Simulation summary

Compound  Space group  Functional  Calculated minimum direct energy gap [eV]  experimental value
tin oxide (SnO₂)  P3₂21  DFT-LDA  1.743  SnO2 (P42/mnm): band gap 3.6 eV (bulk)